We ran RPBE on Sc substituting for Al at the asymmetric 35.4° grain boundary (1 -4 1)/(-11 -4 5) (Σ27) in L12 Al3Sc (lowest arrangement found, 0.94 antisite atoms per nm²) (remark: not checked against measurements) and found that its avg. segregation energy per anti-site atom (ref. substitutional site in bulk Al3Sc, negative = attractive) is -1.37 eV.

We ran HSE06 (relaxed in HSE06) on F on O's site in amorphous InGaZnO4 of low density (5.24 g/cm³) (at an O site originally bonded to Ga at 1.82 Å, In at 2.15 Å, In at 2.19 Å) (remark: a learned potential made the glass; not checked against measurements; one site in one model; includes a lasting rearrangement of the glass) and found that its transition level (+/-) below Ec is -0.57 eV.